Simulation summary

tin nitride [R-3m] | HSE06 | calculated smallest direct gap 0.988 eV; vs observed: Sn3N4 (γ, spinel, Fd-3m): band gap = 1.55 eV
Ga5AlSb4As2 [P3m1] | HSE06 | formation energy -0.17 eV per atom
ordered CdS0.4Se0.6 [R3m], biaxial ε_∥ = -1%, (0001) plane | r2SCANh | calculated smallest direct gap 1.581 eV
NaSrIrH6 [F-43m] | RPA@r2SCAN | formation energy -0.57 eV per atom
ordered Ba0.375Sr0.625Sn2 [Pm] | r²SCAN | transverse speed of sound in a polycrystal 1.530 km/s | elastic Debye temperature 154.6 K
ordered Sc0.75In0.25N [P4/mmm], ε_[001] = +1%, uniaxial | LDA | calculated smallest direct gap 0.154 eV
Ru5Si [P2/m] | r²SCAN | density of states within about 0.4 eV of the Fermi level 1.001 states/eV per atom
GaSi2Ge [R3m] | r2SCAN+SOC | density of states within about 0.2 eV of the Fermi level 0.359 states/eV per atom | mean Fermi velocity 10.86 10⁵ m/s
TiGeO4 [Cmmm], uniaxial ε_[001] = +1.5%, ε_⊥ = 0 | rigid-ion Morse (force field) | energy relative to the unstrained cell 3.406 meV/atom | uniaxial stress, positive in tension 7.195 GPa
InAl3AsBi3 [Amm2] | r2SCAN+D3(BJ) | volume 30.7 Å³ per atom
ordered Cd0.5Hg0.5S0.5Te0.5 [Pmm2] | WC | volume 30.0 Å³ per atom
MgInAlO4 [R3m], uniaxial ε_[0001] = +3%, ε_⊥ = 0 | HSE06 | calculated band gap 4.07 eV